First-principles data

B3LYP-D4/C-PCM gives the first transition state in the aqueous cleavage of the Si-O bond of SiF2-O in the ring SiF2O(SiH2O)2 (a cluster model of strained SiO2) by acid hydrolysis with H3O⁺ (3 further explicit waters, etchant at 1 mol/L, associative path; at this point: Si-O forms) a Si-O bond distance (bond to the leaving group) of 1.624 Å, an abs(ν$_{imag}$) of 127 cm⁻¹, a forming Si–O bond distance of 2.268 Å and an entering group–reaction centre–leaving group angle of 82 deg.

r2SCAN-D4//ωB97X-D3(BJ) gives gaseous SCl (name: sulfur monochloride) an AIE of 9.45 eV.

r2SCAN on r2SCAN+rVV10 geometries predicts that the reaction Si-N + H2O → Si-OH + H-N of one molecule with one Si-N bond in hydrogenated amorphous SiCN with 39 atomic percent hydrogen (simulated as Si$_{36}$N$_{22}$C$_{28}$H$_{54}$) (lowest found in a search over such bonds) (remark: barely checked against measurements; the glass is a bond-switching model; probably about 0.2 eV too low, to judge by coupled cluster on molecules) has a barrier height ΔE‡ relative to the infinitely separated molecule and glass of 0.53 eV.

r2SCAN + Landauer transport predicts that W substituting for Al at the Σ5 (310)[001] symmetric tilt grain boundary in CsCl-type RuAl (3.55 solute atoms per nm²) (remark: this method missed its lab check on pure metals' clean boundaries; the solute hardly binds there; the solute's site lies off the boundary plane; may not be converged) has a ΔRA relative to the clean boundary of 0.18 fΩ m², a specific resistance (resistance × area) of 2.57 fΩ m², an average reflection probability R of 77.0 % and a Landauer conductance per unit cross-sectional area of 0.2996 ×10¹⁵ S/m².

optB88-vdW//rev-vdW-DF2 gives CHNC on the (0001) surface of cobalt (remark: the same calculation in rev-vdW-DF2 missed its lab check) a formation energy w.r.t. CH$_{4}$(g) + NH$_{3}$(g) + H$_{2}$(g) of 3.82 eV.

PBEsol predicts that Y2Mo3Si4 (P21/c) (r2SCAN structure, axes c < a < b) has a resistivity-mean free path product ρλ in the constant-λ approximation (from the orientationally averaged conductivity) of 47.7 ×10⁻¹⁶ Ω m².

harmonic transition-state theory on RPBE//rev-vdW-DF2 gives the reaction Ir(EtCp)(cod)* → Ir(cyclo[C(CHCH3)CHCHCHCH])(cod)* + H* on Ir(111) precovered with 0.6 (EtCp) per nm² (1.61 nm² cell, cod: 1,5-cyclooctadiene) (remark: may be too fast, as any rise to the separated fragments isn't counted; the reactant is unbound in this method, so this means little) a log10 k$_{f}$(200 °C) in s⁻¹ of 3.1, a log10 k$_{f}$(300 °C) in s⁻¹ of 4.8 and a log10 k$_{f}$(400 °C) in s⁻¹ of 6.0.

r2SCAN+rVV10//rev-vdW-DF2 gives SiFCH$_{3}$ adsorbed on Ti$_{5}$Si$_{3}$(0001) exposing both Si and Ti atoms (remark: the same calculation in rev-vdW-DF2 missed its lab check; run without spin, with rev-vdW-DF2's change with spin added; the program warned about an electronic state) a formation energy relative to CH$_{4}$(g), SiH$_{4}$(g), HF(g) and H$_{2}$(g) of -2.40 eV.

LAK on r2SCAN geometries gives an O atom (bonded to 3 In and 1 Zn; 2.73 Å from the defect) at interstitial H (charge -1; as H on metal; nearest metals In at 1.8 Å, In at 1.9 Å, In at 2.6 Å, Zn at 3.2 Å and In at 3.6 Å) in a-InGaZnO$_{4}$ (cooling rate 270 K/ps) (remark: such values missed their lab check; a learned potential made the glass; usually not the lowest form at this charge) a ¹⁷O quadrupolar coupling constant C_Q of -2.60 MHz.

r2SCAN+rVV10//rev-vdW-DF2 gives cyclo[CH(CH3)CH2CH2CH2CH2] adsorbed on Si-terminated ZrSi2(021) (axes c < a < b) (remark: the same calculation in rev-vdW-DF2 missed its lab check) an E$_{ad}$ (negative = bound) of -0.49 eV and a formation energy relative to CH$_{4}$(g) and H$_{2}$(g) of 4.06 eV.

PBEsol + a wind-force scattering model predicts that the exchange of a solute Ti atom with a neighboring Ru vacancy in Ru (P6$_{3}$/mmc) (2.7 Å jump with fractional vector 1, 1, 0) (remark: the same calculation in r2SCAN missed its lab check; its sign is often wrong in transition metals) has an electromigration wind-force coefficient K, Z*$_{wind}$ × ρ, with j parallel to the jump vector (negative = force in the direction of electron flow) of 72 uOhm cm.

r2SCAN + T-matrix and Boltzmann transport predicts that a substitutional silicon impurity at the indium site in cubic In$_{2}$O$_{3}$ (S6-symmetric In site, charge +1, no free-carrier scattering, 1e20 defects/cm³) (remark: this method missed its lab check on dopants that give free carriers) has an average defect scattering rate of 0.5 THz phonons from mass contrast alone of 0.0087 ns⁻¹, an average defect scattering rate of 1 THz phonons from mass contrast alone of 0.13 ns⁻¹, an average defect scattering rate of 1.5 THz phonons from mass contrast alone of 0.63 ns⁻¹, an average defect scattering rate of 2 THz phonons from mass contrast alone of 2.0 ns⁻¹, an average defect scattering rate of 3 THz phonons from mass contrast alone of 16 ns⁻¹ and an average defect scattering rate of 4 THz phonons from mass contrast alone of 28 ns⁻¹.